Within collision-limit rate theory on ωB97M-V//ωB97X-D3(BJ), the metathesis reaction ZrF4 + AlH(CH3)2 → ZrHF3 + Al(CH3)2F in the gas phase (remark: not checked against measurements; no saddle was found, and the real rate may be far lower; the pair may be trapped as a complex) is found to have a log10 of an upper bound on the reaction probability per collision (100 °C, high-pressure limit) of -2.4, a log10 of an upper bound on the reaction probability per collision (200 °C, high-pressure limit) of -1.7, a log10 of an upper bound on the reaction probability per collision (300 °C, high-pressure limit) of -1.3 and a log10 of an upper bound on the reaction probability per collision (400 °C, high-pressure limit) of -1.1.

the metathesis reaction ScBr3 + AlCl3 → ScBr2Cl + AlBrCl2 in the gas phase was studied in collision-limit rate theory on ωB97M-V//ωB97X-D3(BJ) (remark: not checked against measurements; no saddle was found, and the real rate may be far lower; the pair may be trapped as a complex), where its log10 of an upper bound on the reaction probability per collision (100 °C, high-pressure limit) equals -0.1, its log10 of an upper bound on the reaction probability per collision (200 °C, high-pressure limit) equals -0.1 and its log10 of an upper bound on the reaction probability per collision (300 °C, high-pressure limit) equals -0.1.

Within collision-limit rate theory on ωB97M-V//ωB97X-D3(BJ), the metathesis reaction MoO2I2 + AlCl3 → MoO2ClI + AlCl2I in the gas phase (remark: not checked against measurements; no saddle was found, and the real rate may be far lower) is found to have a log10 of an upper bound on the reaction probability per collision (100 °C, high-pressure limit) of -0.9, a log10 of an upper bound on the reaction probability per collision (200 °C, high-pressure limit) of -0.6, a log10 of an upper bound on the reaction probability per collision (300 °C, high-pressure limit) of -0.4 and a log10 of an upper bound on the reaction probability per collision (400 °C, high-pressure limit) of -0.3.

RhCl3 + CH3OH → Rh(CH3O)Cl2 + HCl (gas-phase protonolysis) was studied in collision-limit rate theory on ωB97M-V//ωB97X-D3(BJ) (remark: this method missed its lab check on rates; no saddle was found, and the real rate may be far lower; a ground state's spin is unsure), where its log10 of an upper bound on the reaction probability per collision (100 °C, high-pressure limit) equals -3.2, its log10 of an upper bound on the reaction probability per collision (200 °C, high-pressure limit) equals -2.7, its log10 of an upper bound on the reaction probability per collision (300 °C, high-pressure limit) equals -2.4 and its log10 of an upper bound on the reaction probability per collision (400 °C, high-pressure limit) equals -2.1.

the gas-phase protolysis Co(tmeda)Cl2 + CH3OH → Co(tmeda)(CH3O)Cl + HCl (tmeda: tetramethylethylenediamine) was studied in collision-limit rate theory on ωB97M-V//ωB97X-D3(BJ) (remark: this method missed its lab check on rates; no saddle was found, and the real rate may be far lower), where its log10 of an upper bound on the reaction probability per collision (100 °C, high-pressure limit) equals -13.9, its log10 of an upper bound on the reaction probability per collision (200 °C, high-pressure limit) equals -11.1, its log10 of an upper bound on the reaction probability per collision (300 °C, high-pressure limit) equals -9.3 and its log10 of an upper bound on the reaction probability per collision (400 °C, high-pressure limit) equals -8.0.

the vapor-phase conversion of ScCl3 to Sc((CH3)3CNH)Cl2 by protonolysis with (CH3)3CNH2 (byproduct HCl) was studied in collision-limit rate theory on ωB97M-V//ωB97X-D3(BJ) (remark: this method missed its lab check on rates; no saddle was found, and the real rate may be far lower; the pair may be trapped as a complex), where its log10 of an upper bound on the reaction probability per collision (100 °C, high-pressure limit) equals -13.0, its log10 of an upper bound on the reaction probability per collision (200 °C, high-pressure limit) equals -10.6, its log10 of an upper bound on the reaction probability per collision (300 °C, high-pressure limit) equals -8.9 and its log10 of an upper bound on the reaction probability per collision (400 °C, high-pressure limit) equals -7.8.

Within collision-limit rate theory on ωB97M-V//ωB97X-D3(BJ), the gas-phase ligand exchange CuI + SiH3N(CH3)2 → Cu(N(CH3)2) + SiH3I (remark: not checked against measurements; no saddle was found, and the real rate may be far lower; the pair may be trapped as a complex) is found to have a log10 of an upper bound on the reaction probability per collision (100 °C, high-pressure limit) of -23.2, a log10 of an upper bound on the reaction probability per collision (200 °C, high-pressure limit) of -18.2, a log10 of an upper bound on the reaction probability per collision (300 °C, high-pressure limit) of -15.0 and a log10 of an upper bound on the reaction probability per collision (400 °C, high-pressure limit) of -12.7.

the gas-phase protolysis Ni(acac)2 + CH3OH → Ni(CH3O)(acac) + Hacac (Hacac: acetylacetone (enol), acac: acetylacetonate) was studied in collision-limit rate theory on ωB97M-V//ωB97X-D3(BJ) (remark: this method missed its lab check on rates; no saddle was found, and the real rate may be far lower; a ground state's spin is unsure), where its log10 of an upper bound on the reaction probability per collision (100 °C, high-pressure limit) equals -13.5, its log10 of an upper bound on the reaction probability per collision (200 °C, high-pressure limit) equals -10.4, its log10 of an upper bound on the reaction probability per collision (300 °C, high-pressure limit) equals -8.3 and its log10 of an upper bound on the reaction probability per collision (400 °C, high-pressure limit) equals -6.9.

Within collision-limit rate theory on ωB97M-V//ωB97X-D3(BJ), the gas-phase ligand exchange TaF5 + BH3 → TaHF4 + BH2F (remark: not checked against measurements; no saddle was found, and the real rate may be far lower) is found to have a log10 of an upper bound on the reaction probability per collision (100 °C, high-pressure limit) of -1.7, a log10 of an upper bound on the reaction probability per collision (200 °C, high-pressure limit) of -1.2, a log10 of an upper bound on the reaction probability per collision (300 °C, high-pressure limit) of -0.8 and a log10 of an upper bound on the reaction probability per collision (400 °C, high-pressure limit) of -0.6.

Within collision-limit rate theory on ωB97M-V//ωB97X-D3(BJ), Al(CH3)2Cl + CH3OH → Al(CH3O)(CH3)2 + HCl (gas-phase protonolysis) (remark: this method missed its lab check on rates; no saddle was found, and the real rate may be far lower) is found to have a log10 of an upper bound on the reaction probability per collision (100 °C, high-pressure limit) of -4.8, a log10 of an upper bound on the reaction probability per collision (200 °C, high-pressure limit) of -4.0, a log10 of an upper bound on the reaction probability per collision (300 °C, high-pressure limit) of -3.5 and a log10 of an upper bound on the reaction probability per collision (400 °C, high-pressure limit) of -3.1.

the gas-phase silylation ScCl3 + SiHCl3 → Sc(SiCl3)Cl2 + HCl was studied in collision-limit rate theory on ωB97M-V//ωB97X-D3(BJ) (remark: not checked against measurements; no saddle was found, and the real rate may be far lower; a second search found a slower path, over a saddle), where its log10 of an upper bound on the reaction probability per collision (100 °C, high-pressure limit) equals -20.8, its log10 of an upper bound on the reaction probability per collision (200 °C, high-pressure limit) equals -16.5, its log10 of an upper bound on the reaction probability per collision (300 °C, high-pressure limit) equals -13.8 and its log10 of an upper bound on the reaction probability per collision (400 °C, high-pressure limit) equals -11.8.

Within collision-limit rate theory on ωB97M-V//ωB97X-D3(BJ), the metathesis reaction HfCl4 + AlH(CH3)2 → HfHCl3 + Al(CH3)2Cl in the gas phase (remark: not checked against measurements; no saddle was found, and the real rate may be far lower) is found to have a log10 of an upper bound on the reaction probability per collision (100 °C, high-pressure limit) of -2.5, a log10 of an upper bound on the reaction probability per collision (200 °C, high-pressure limit) of -1.8, a log10 of an upper bound on the reaction probability per collision (300 °C, high-pressure limit) of -1.4 and a log10 of an upper bound on the reaction probability per collision (400 °C, high-pressure limit) of -1.1.